Calculated properties

At the r2SCAN level, Al4Au8Ca (C2/m) shows a DOS near EF (about ±0.4 eV) of 0.299 states/eV per atom.
At the vdW-DF3-opt2 level, Al2Cu2PtCoZr2 (P-4m2) shows a DOS near EF (about ±0.4 eV) of 0.597 states/eV per atom.
According to r2SCAN, Fe7InN2 (Fm-3m) has a DOS near EF (about ±0.4 eV) of 0.663 states/eV per atom, a spin polarization around the Fermi energy of -74.05 % and a maximum site-projected spin moment of 3.172 μB.
According to r2SCAN, silicon at the gallium position (Si_Ga) in GaZn4Au (P4/mmm) (1 in 4) has a DOS near EF (about ±0.4 eV) of 0.240 states/eV per atom.